Calculated properties

Compound; Space group; System; Theory; Remark; Result
amorphous ternary oxide containing indium and gallium in a mole ratio of 1 to 1; -; "Ga atom (bonded to 4 O; 3.09 Å from the defect) at interstitial H (charge +1; as a hydroxyl; nearest metals In at 2.5 Å, Ga at 2.5 Å, Ga at 2.7 Å, Ga at 3.1 Å and Ga at 3.1 Å)"; LAK on r2SCAN geometries; "such values missed their lab check; a learned potential made the glass; includes a lasting rearrangement of the glass"; quadrupole coupling C_Q of ⁷¹Ga 17.4 MHz
amorphous ternary oxide containing indium and zinc in a mole ratio of 1 to 2; -; "Zn atom (bonded to 4 O; to 5 O without the defect; 3.87 Å from the defect) at an O vacancy holding one H (charge -1; as H on metal; the missing O was bonded to 4 Zn; nearest metals Zn at 1.7 Å, Zn at 1.8 Å, Zn at 2.3 Å, Zn at 3.2 Å and Zn at 3.4 Å)"; LAK on r2SCAN geometries; "such values missed their lab check; a learned potential made the glass; it may ionize in a larger cell; metals trap two of the electrons, and in HSE06 such forms are almost never as stable as charge +1; includes a lasting rearrangement of the glass; the sign means little, as η is near 1"; quadrupole coupling C_Q of ⁶⁷Zn 10.7 MHz
a-In–Ga–Zn–O with cation ratio In:Ga:Zn = 2:1:2; -; "O atom (bonded to 3 In and 1 Ga; 2.81 Å from the defect) at an O vacancy (charge 0; the missing O was bonded to 2 In, 1 Ga and 1 Zn; nearest metals Zn at 1.5 Å, Ga at 1.6 Å, In at 2.7 Å, In at 2.7 Å and Zn at 3.2 Å)"; DFT (r2SCAN); "such values missed their lab check; a learned potential made the glass"; "quadrupole coupling C_Q of ¹⁷O -1.16 MHz; field-gradient asymmetry η 0.68"
Re(0001) with 8.6 F per nm² on its terrace; -; etch step *ReF4 + *F → ReF5(g) (the Re is an adatom, and takes F from the terrace), 1.05 nm² cell; r2SCAN+rVV10; "not checked against measurements; the reference surface relaxed to a lower form; the surface rearranged as it relaxed"; reaction energy (to the adsorbed products, before desorption) 0.08 eV
thermal ALD of RuAl on Al/Ru-terminated RuAl(110) from Ru(C6H6)(chd), then AlH3(N(CH3)3); -; doses: 10 Pa for 2 s then 100 Pa for 10 s, with 5 s purges, chd: 1,3-cyclohexadiene; a mean-field microkinetic model on optB88-vdW//rev-vdW-DF2 (worse than guessing on published processes); "this model missed its lab check; the model has no sink for the precursor's carbon, so any that stays limits growth; the cycles deposit an excess of the co-reactant's metal, with solid C favoured; the co-reactant alone keeps depositing its own metal"; "net Al growth per cycle (400 °C) 1.1e+07 atoms/nm²; net Ru growth per cycle (400 °C) 0.00 atoms/nm²"
thermal ALD of CuAl2 on Al/Cu-terminated θ-CuAl2(101) from Cu(acac)2, then Al(CH3)3; -; doses: 10 Pa for 2 s then 100 Pa for 10 s, with 5 s purges, acac: acetylacetonate; a mean-field microkinetic model on RPBE//rev-vdW-DF2 (worse than guessing on published processes); "this model missed its lab check; growth from the precursor alone may be false; the precursor already loosens a ligand as it lands; the model has no sink for the precursor's carbon, so any that stays limits growth; saturation is unsure, as dense layers rebuild the surface; growth, off the film's composition, with solid C favoured; the co-reactant alone keeps depositing its own metal; the cycles swing, perhaps falsely, and their mean is taken"; "net Al growth per cycle (300 °C) 0.31 atoms/nm²; net Cu growth per cycle (300 °C) 0.53 atoms/nm²"
RuTi; Pm-3m; Cd on Ti's site; DFT (r2SCAN); "not checked against measurements; may not be converged with the cell's size"; solution energy (against bulk Cd and bulk Ti) 2.11 eV
adsorbed Al(Me-amd)I2 on Al3Sc(111) with Al/Sc termination; -; Me-amd: N,N'-dimethylacetamidinate; rev-vdW-DF2; "this method missed its lab check on binding energies; an adsorbate has partly split; some starts fell apart, so it may be short-lived"; "harmonic free energy of adsorption at 10 Pa (300 °C) -0.24 eV; harmonic free energy of adsorption at 10 Pa (400 °C) 0.07 eV"
Pt2Si; I4/mmm, No. 139; free-standing 1.29 nm thick (001) film, 9-atomic-layer slab with two Si-terminated surfaces; PBEsol + non-self-consistent spin-orbit coupling on rescaled r2SCAN geometries; -; density of states at the Fermi level 0.346 states/(eV atom)
Ru(10-11) with subsurface interstitial H; -; least tightly bound of 10 adsorbed H per cell (15.1 per nm²), incorporated at its most favorable site up to 2.15 Å into the slab, with the others kept on the surface; rev-vdW-DF2; this method missed its lab check on pure metals; energy relative to H on the surface 0.86 eV
AlN; P63mc; Ge on Al's site at the threading mixed (a+c) dislocation, Burgers vector 1/3⟨11-23⟩, line along [0001], glide plane (1-100), lowest core structure found, one defect per 10.0 Å of line; dielectric-dependent r2SCAN hybrid on r2SCAN geometries; "the same calculation in r2SCAN missed its lab check in Si; may not be converged with the cell's size"; binding energy to the dislocation (positive if they attract, charge +1) 0.56 eV
polar orthorhombic Hf0.5Zr0.5O2 (space group Pca2_1) with 6.25% of the cations replaced by Al and 6.25% by Ta; -; +2% biaxial strain relative to the polar phase's (001) plane, lowest-energy orientation for this phase, one Hf14Zr14Al2Ta2O64 SQS cell; DFT-PBEsol; not checked against measurements; calculated band gap (counting any defect levels) 3.8 eV
Sc-doped polar orthorhombic HfO2 (Pca2₁) with Sc on 6.25% of cation sites and charge-compensating vacancies on 1.56% of O sites; -; (111) film with ε_xx = ε_yy = +2% in the film plane, one Hf30Sc2O63 SQS supercell, homogeneous reversal via space group Pbcm, O atoms traversing the cation planes; DFT-PBEsol; "the same calculation in r2SCAN+rVV10 missed its lab check; real films switch at far lower fields"; "intrinsic coercive field from the path's steepest slope (forward) 19.5 MV/cm; intrinsic coercive field from the path's steepest slope (backward) 19.1 MV/cm"
cleavage of the Hf-N bond by aqueous F⁻ in the Hf(OH)3-NH2 cluster model of an oxidized Hf nitride surface; -; extra explicit waters: 3, etchant: 1 M, path: new group binds to the metal first; DLPNO-CCSD(T)/CBS//B3LYP-D4 plus ωB97M-V/SMD solvation; "this method missed its lab check; includes the metal's uptake of water; the metal may hold too few waters"; "Gibbs energy of the reactant complex relative to the separated reactants (25 °C) -94.5 kJ/mol; Gibbs energy of the first transition state relative to the separated reactants (Hf-F forms, 25 °C) -63.2 kJ/mol; Gibbs energy of the intermediate relative to the separated reactants (with the bond whole and a new group other than water on the metal, 25 °C) -135.8 kJ/mol; Gibbs energy of the second transition state relative to the separated reactants (Hf-N breaks, 25 °C) -87.1 kJ/mol; Gibbs energy of the product complex relative to the separated reactants (25 °C) -114.3 kJ/mol"
the reaction RuF5* → RuF4* + F* on Ru/Si-terminated CsCl-type RuSi(110) precovered with 16.5 Ru per nm²; -; 0.97 nm² cell; optB88-vdW//rev-vdW-DF2; "the same calculation in rev-vdW-DF2 missed its lab check on clean surfaces' barriers; the clean surface's value is doubtful"; energy of the transition state less that on the clean surface, both relative to the gas -1.25 eV
4H-SiC; P63mc, No. 186; boron-carbon pair (B_Si–C_Si), 4H polytype, charge +1, on the Si site with 4 C at 1.88 to 1.89 Å, atom: C with 4 C at 1.50 to 1.86 Å, part of the defect; HSE06 ΔSCF on r2SCAN geometries; such values missed their lab check; core-level C 1s binding-energy shift (relative to the mean over C's sites in the perfect crystal) 4.17 eV